First-principles data

Calculations on hilgardite-type Pb2B5O9I with DFT-r2SCAN yield a formation energy of -2.25 eV/atom.
Calculations on MgNi2Sn (Fm-3m) with DFT-r2SCAN yield a formation energy of -0.23 eV/atom.
With r2SCAN+U, we obtain for MnBi3O6 (Cmc21, no. 36) a formation energy of -1.46 eV/atom.
With r2SCAN+rVV10, we obtain for Cs2PbNb6Br18 (R-3) a formation energy of -1.26 eV/atom.
With DFT-r2SCAN, we obtain for Ga13Mg3 (Amm2, no. 38) a formation energy of 0.02 eV/atom.
Calculations on NpPbNaCl6 (P-31c, no. 163) with r2SCAN+rVV10 yield a formation energy of -2.00 eV/atom.
Calculations on Ba2Cu2CrF12 (P-1) with r2SCAN+U yield a formation energy of -2.99 eV/atom.
With DFT-r2SCAN, we obtain for In3AgLa (I4mm, no. 107) a formation energy of -0.47 eV/atom.
Calculations on C10H22N4O10 (C2) with r2SCAN+rVV10 yield a formation energy of -0.68 eV/atom.
With r2SCAN+rVV10, we obtain for Am(NO3)(SO4)·3H2O (P21/m, no. 11) a formation energy of -1.39 eV/atom.
With DFT-r2SCAN, we obtain for Zn5PdTi4 (P4/mmm, no. 123) a formation energy of -0.29 eV/atom.
With r2SCAN+U, we obtain for PuN3O6 (R3m, no. 160) a formation energy of -1.02 eV/atom.